Within PET-OMat-S (machine-learned potential), Zn6S2Se3Te (Cm) (-1.2% uniaxial strain along [010]) is found to have an energy relative to the unstrained cell of 0.792 meV/atom and a uniaxial stress, positive in tension of -0.918 GPa.